The etch step (*O)3SiCl + HF(g) → (*O)2SiClF + *OH (HF breaking the Si-O back bond) on α-cristobalite SiO2 cut along the (101) plane and hydroxylated to 4.9 Q³ Si–OH groups per nm² (1.63 nm² cell) was studied in transition-state theory on HSE06-D3(BJ)//r²SCAN+rVV10 with a CCSD(T) cluster correction (remark: r2SCAN+rVV10 missed its lab check on barriers), where its log10 of the rate of passage through the TS in s⁻¹ per free site from the gas-phase reactant at 1 Torr and 25 °C equals -17.4, its log10 of the rate of passage through the TS in s⁻¹ per free site from the gas-phase reactant at 1 Torr and 250 °C equals -8.9, its log10 of the rate of passage through the TS in s⁻¹ per free site from the gas-phase reactant at 1 Torr and 600 °C equals -4.4, its log10(k/s⁻¹) for barrier crossing from the adsorbed state at 25 °C equals -16.5, its log10(k/s⁻¹) for barrier crossing from the adsorbed state at 250 °C equals -4.1 and its log10(k/s⁻¹) for barrier crossing from the adsorbed state at 600 °C equals 2.4.
Within transition-state theory on RPBE//r²SCAN+rVV10, the etch step (*Si)3Si(CH3) + H2O(g) → (*Si)2Si(CH3)(OH) + *SiH (H2O breaking the Si-Si back bond) on Si(111) surface with each topmost Si atom capped by a single CH3 (1.15 nm² cell) (remark: r2SCAN+rVV10 missed its lab check on barriers) is found to have a log10 of the rate of passage through the TS in s⁻¹ per free site from the gas-phase reactant at 1 Torr and 25 °C of -53.9, a log10 of the rate of passage through the TS in s⁻¹ per free site from the gas-phase reactant at 1 Torr and 250 °C of -30.0 and a log10 of the rate of passage through the TS in s⁻¹ per free site from the gas-phase reactant at 1 Torr and 600 °C of -17.1.